First-principles data

thorite (ThSiO4) / DFT-HSE06 / lattice thermal conductivity along a at 300 K by the Boltzmann equation in HSE06: 13.97 W/(m K) / lattice thermal conductivity along b at 300 K by the Boltzmann equation in HSE06: 13.97 W/(m K) / lattice thermal conductivity along c at 300 K by the Boltzmann equation in HSE06: 18.71 W/(m K) / free path beyond which half of the heat is carried at 300 K by the Boltzmann equation in HSE06: 94.9 nm / mean lattice thermal conductivity with one isotope of each element at 300 K by the Boltzmann equation in HSE06: 15.59 W/(m K) / share of the heat-carrying phonons' scattering that is by four-phonon collisions at 300 K by the Boltzmann equation in HSE06: 4.1 %